Computed values

Crystal & Space group & Functional & Result \\
\hline
C$_{12}$H$_8$Cu$_2$N$_4$S$_3$ & P2/c & r2SCAN+rVV10 & elastic constant C$_{46}$ -0.6 GPa \\
Y$_3$P$_2$Te & P6$_3$/mmc & r2SCAN+rVV10 & G 56.8 GPa; E-modulus 139 GPa; lateral contraction ratio ν 0.22; calculated density 5.12 g/cm³; bulk modulus 84.1 GPa; universal elastic anisotropy index 0.17 \\
V$_4$W$_4$Cr & I4/mmm & DFT-r2SCAN & density of states at the Fermi energy 0.79 per eV per atom \\
BaHfTe$_3$ & Pnma & r2SCAN+rVV10 & bulk modulus 38.7 GPa \\
C$_{15}$H$_{18}$ClNO & P$\bar{1}$ & r2SCAN with spin–orbit coupling & valence-band spin splitting 0.00 meV; k-linear spin-splitting coefficient of the valence band 0.00 eV Å; conduction-band spin splitting 0.00 meV; spin-splitting coefficient α$_{CB}$ 0.00 eV Å \\
Cu$_2$TiS$_3$ & C2/m & r2SCAN shifted to the HSE06 gap & n (E ∥ b, λ = 589 nm) 3.76; refractive index at 589 nm for light polarized at 24° to a 3.96; refractive index at 589 nm at 20° to the c axis 4.22 \\
Ba$_2$CdTe$_3$ & Pnma & r2SCAN with spin–orbit coupling & valence-band spin splitting 0.00 meV; k-linear spin-splitting coefficient of the valence band 0.00 eV Å; conduction-band spin splitting 0.00 meV; spin-splitting coefficient α$_{CB}$ 0.00 eV Å \\
Na2BaPu2O7 & I4/mmm & DFT-r2SCAN & heat of formation -2.81 eV atom⁻¹ \\
Ti$_6$Nb$_3$Zn & P2$_1$/m & DFT-r2SCAN & density of states at the Fermi energy 0.93 per eV per atom \\
NaRa3PdO6 & R-3c & DFT-r2SCAN & resistivity × MFP, worst axis 80.9 ×10⁻¹⁶ Ω m²; spin polarization of the current -100 % \\
CaY$_2$SnO$_6$ & R3 & DFT-r2SCAN & V/N 13.9 A^3/atom \\
Mg$_3$Au$_4$Sn & Im$\bar{3}$m & DFT-r2SCAN & nearest-neighbour Au–Sn distance 2.88 Å; nearest-neighbour Mg–Au distance 2.88 Å \\
Ca$_2$NiRhSn$_4$ & Amm2 & DFT-r2SCAN & elastic constant C$_{44}$ 34.2 GPa; elastic constant C$_{55}$ 34.8 GPa; elastic constant C$_{66}$ 63.4 GPa \\
TaH$_2$ & Fm$\bar{3}$m & DFT-r2SCAN & interband ε$_2$ at 0.5 eV 26; interband ε$_2$ at 0.75 eV 17; interband ε$_2$ at 1 eV 16; interband ε$_2$ at 1.25 eV 15; interband ε$_2$ at 1.5 eV 15; interband ε$_2$ at 2 eV 15 \\
NaAm$_5$Se$_8$ & I$\bar{4}$ & r2SCAN+rVV10 & main component V$_{zz}$ of the EFG tensor at Na 0.54 ×10²¹ V/m²; electric field gradient asymmetry η at the sodium nucleus 0.00; absolute value of the nuclear quadrupole coupling constant of sodium 1.36 MHz; highest Na NQR frequency 0.681 MHz \\
marcasite NaO$_2$ & - & DFT-HSE06 & maximum absolute local magnetic moment on O (atomic-sphere integration) 0.31 μ_B \\
Sr$_2$ZnZrSe$_5$ & Cmc2$_1$ & r2SCAN+rVV10 shifted to the HSE06 gap & refractive index in the long-wavelength limit 2.70; ε$_{inf}$ 7.29; refractive index at 589 nm 3.10; Δn (long-wavelength limit) 0.151; optical birefringence at 589 nm 0.465; absorption threshold for vertical transitions at α = 1 μm⁻¹ 1.61 eV \\
KInPaCl$_6$ & P$\bar{3}$1c & r2SCAN+rVV10 & electron occupation of the 3p subshell per potassium atom 6.0; centroid of the occupied K 3p PDOS (E$_{VBM}$ = 0) -14.02 eV; electron occupation of the 5s subshell per indium atom 1.9; centroid of the occupied In 5s PDOS (E$_{VBM}$ = 0) -3.34 eV; electron occupation of the 5p subshell per indium atom 0.7; electron occupation of the 6d subshell per protactinium atom 2.1 \\
RaBAsO$_5$ & P3$_1$21 & DFT-r2SCAN & m$_e$* in the ab plane 0.45 m0; electron effective mass along c 0.54 m0 \\
Bi$_4$MnS$_7$ & C2/m & r2SCAN+rVV10 & energy separation to the next valence band of the same spin 0.40 eV \\
ZrInSb & P4/nmm & r2SCAN+rVV10 & calculated E$_g$ 0.00 eV \\
Co$_2$Ru$_2$Ir$_5$ & P$\bar{1}$ & DFT-r2SCAN & electron occupation of the 3d subshell per cobalt atom 7.7; occupied Co 3d band center relative to the Fermi level -2.54 eV; electron occupation of the 4d subshell per ruthenium atom 7.2; occupied Ru 4d band center relative to the Fermi level -3.27 eV; electron occupation of the 5d subshell per iridium atom 7.8; occupied Ir 5d band center relative to the Fermi level -3.90 eV \\
In$_5$GaS$_6$ & P2$_1$/m & DFT-r2SCAN & energy above the convex hull 79 meV atom⁻¹; cohesive energy of the solid 3.35 eV atom⁻¹; calculated density 4.61 g/cm³ \\
CuMoTeO$_6$ & P$\bar{4}$2$_1$m & r2SCAN+U+rVV10 & heat of formation -1.37 eV atom⁻¹ \\